Computed values

Cd1 Pb1 Se4 Sn2 in P-1, triclinic, neutral interstitial Cu atom, 32-site supercell, all Δμ = 0 relative to the elemental phases; PET-MAD-S 1.6 (machine-learned potential); formation enthalpy 1.01 eV
demicheleite-(Cl) (bismuth sulfide chloride), neutral interstitial Ar atom, 24-site supercell, all Δμ = 0 relative to the elemental phases; rev-vdW-DF2; formation enthalpy 1.82 eV
B4 Co4 Ta1 Y1 in P4/mmm, tetragonal, neutral B-site vacancy (4-fold site), 40-site supercell, all Δμ = 0 relative to the elemental phases; r²SCAN+rVV10; formation enthalpy 2.65 eV
Ga1 Mg6 Zn1 in Amm2, orthorhombic, neutral Zn-site vacancy, 32-site supercell, all Δμ = 0 relative to the elemental phases; SevenNet-0 (machine-learned potential); formation enthalpy 0.56 eV
Co3 Mo4 in Cmmm, orthorhombic, neutral interstitial C atom, 28-atom host supercell, Co-rich regime; DFT-HSE06 (remark: doubtful: it includes the strain energy of another functional's geometry); formation enthalpy 0.60 eV
Al1 Fe2 Ge1 in Pm-3m, cubic, neutral Al-on-Ge antisite (site 2 of 2), 32-site supercell, all Δμ = 0 relative to the elemental phases; DFT-r2SCAN; formation enthalpy -1.05 eV
Fe1 Li1 O6 Pb2 in R3, rhombohedral, neutral Li-on-Pb antisite (site 1 of 2), 40-site supercell, all Δμ = 0 relative to the elemental phases; r²SCAN+rVV10 (remark: doubtful: it includes the strain energy of another functional's geometry); formation enthalpy -0.25 eV
Ni1 Rh1 Sc1 Y1 in F-43m, cubic, neutral Sc-on-Rh antisite, 32-site supercell, all Δμ = 0 relative to the elemental phases; MACE-MPA-0 (machine-learned potential); formation enthalpy 2.81 eV
Br7 Mn2 Rb3 in I4/mmm, tetragonal, neutral Mn-site vacancy, 24-site supercell, all Δμ = 0 relative to the elemental phases; r²SCAN+rVV10 (remark: not the ground state); formation enthalpy 3.20 eV
ordered W0.75Mo0.25Se0.75Te1.25 in Cm, monoclinic, neutral Te-site vacancy (site 2 of 5), 24-site supercell, all Δμ = 0 relative to the elemental phases; r²SCAN-L (remark: doubtful: it includes the strain energy of another functional's geometry); formation enthalpy 2.37 eV
As1 B2 Ta3 in P6_3/mmc, hexagonal, neutral Ta interstitial, 36-site supercell, all Δμ = 0 relative to the elemental phases; PET-OMat-S (machine-learned potential); formation enthalpy 6.34 eV
Mo5 Nb7 in Cmmm, orthorhombic, neutral Mo-site vacancy (next to 4 Mo and 4 Nb), 24-atom host supercell, Mo-rich regime; r²SCAN+rVV10; formation enthalpy 3.85 eV
Hf2 In3 Ti4 in C2/m, monoclinic, neutral Hf-on-Ti antisite (next to 1 Hf, 6 In and 5 Ti), 27-site supercell, all Δμ = 0 relative to the elemental phases; DFT-HSE06 (remark: doubtful: it includes the strain energy of another functional's geometry); formation enthalpy -0.08 eV
UPdGa in P31m, neutral U vacancy, 27-atom cell, from the pure elements; DFT-r2SCAN (remark: doubtful: it includes the strain energy of another functional's geometry); formation enthalpy 2.05 eV
Ti4CuBi2 in C2/c, neutral Ti-on-Bi antisite, 28-atom cell, from the pure elements; DFT-HSE06 (remark: doubtful: it includes the strain energy of another functional's geometry); formation enthalpy 1.60 eV
Mg2 S1 Te6 Zn5 in R3m, rhombohedral, neutral Te-site vacancy (site 1 of 6), 42-site supercell, all Δμ = 0 relative to the elemental phases; PET-OMAD-S (machine-learned potential); formation enthalpy 2.54 eV